DFT results

- orthorhombic Sb2Se3, W_{Sb} defect, substitutional on Wyckoff letter c (multiplicity 4), selenium coordination number 5, mean neighbour distance 2.84 Å: DD-RSH-CAM (remark: this charge state isn't settled) d_min(W–Se), q = -1 2.57 Å, displacement of W from the lattice site in charge state -1 0.39 Å, d_min(W–Se), q = -2 2.57 Å, displacement of W from the lattice site in charge state -2 0.27 Å